| crystal | space group | system | theory | remark | result |
|---|---|---|---|---|---|
| Mg2Cd2Zn2SeS5 | P1 | - | HSE06 | - | longitudinal speed of sound in a polycrystal 4.905 km/s; transverse speed of sound in a polycrystal 2.442 km/s; elastic Debye temperature 286.2 K |
| NbPd4 | I4/m | - | PET-OMat-S (machine-learned potential) | - | shear modulus (Hill average) 63.75 GPa; Young's modulus (Hill average) 171.6 GPa; elastic constant C11 252.4 GPa; elastic constant C12 132.7 GPa; elastic constant C13 166.0 GPa; elastic constant C33 236.8 GPa |
| stannite Cu2HgSnSe4 | I-42m | [001], [110] shear strain component = +1.5% | PBEsol | without LO-TO splitting | top optical phonon 224 cm-1 |
| Ti2WCu | Fm-3m | - | EAM (force field) | without LO-TO splitting | top optical phonon 241 cm-1 |
| Ag3TaTe4 | P-43m | - | r2SCAN | - | volume 33.5 Å³/atom |
| LaCuAu2 | I4/mmm | - | r2SCAN | - | volume 21.5 Å³/atom |
| MnFe2Al3 | Cmmm | - | PBEsol+SOC | - | density of states within about 0.4 eV of the Fermi level 0.707 states/eV per atom; largest spin moment on one atom 2.517 μB; largest orbital moment on one atom, in size 0.054 μB |
| Ge2SSe3 | P-1 | - | r2SCAN+rVV10 | - | density 5.054 g/cm³; mean distance to the nearest neighbour 2.483 Å; lattice constant a 6.574 Å; lattice constant b 7.093 Å; lattice constant c 7.094 Å; mean distance from the Ge site to its 6 nearest neighbours 2.517 Å |